First-principles data

formula; symmetry; case; theory; remark; surface energy γ [J/m²]
Ti3Ir2CuGaAl2 (010); Amm2, orthorhombic; 6.2 Å thick film; vdW-DF-C09; doubtful: it includes the strain energy of another functional's geometry; 2.83
SrPdCuGe2 (100); I-4m2, tetragonal; 6.5 Å thick film; r2SCAN+SOC; doubtful: it includes the strain energy of another functional's geometry; 1.05
ScPdSi (001); Pnma, orthorhombic; 11.2 Å thick film; SevenNet-l3i5 (machine-learned potential); -; 1.59
alpha-tellurium dioxide (100); P4_12_12, tetragonal; 12.1 Å thick film; LDA; doubtful: it includes the strain energy of another functional's geometry; 0.64
MgCd2SSe2 (001); Immm, orthorhombic; 11.7 Å thick film; BLYP; doubtful: it includes the strain energy of another functional's geometry; 0.27
Ti2W; P21/m; (010) surface, 8.9 Å film; GGA-PBEsol; -; 2.27
BaNi2Ga2; I4/mmm; (100) surface, 6.2 Å film; r2SCAN+rVV10; -; 1.08
La2PdAs (001); Cmcm, orthorhombic; 8.7 Å thick film; HSE; doubtful: it includes the strain energy of another functional's geometry; 1.10